Ba1 Ca1 Sb2 Zn1 (Cmc21) / r²SCAN+rVV10 / square root of the a-axis mean-square displacement of Zn at 298 K: 0.105 Å / root-mean-square displacement of zinc atoms along b at 298 K: 0.116 Å / √⟨u_c²⟩ of Zn at 298 K: 0.131 Å / square root of the a-axis mean-square displacement of Sb at 298 K: 0.090 Å / root-mean-square displacement of antimony atoms along b at 298 K: 0.096 Å / √⟨u_c²⟩ of Sb at 298 K: 0.108 Å
LN-type zinc tin trioxide, O(1s) photoemission peak, reference: IrO2, in space group 136 / r2SCAN / EB referred to the valence-band maximum (VBM): 528.38 eV / shift in binding energy: -1.62 eV / initial-state core-level shift: -3.14 eV / relaxation contribution to the binding energy shift: 1.51 eV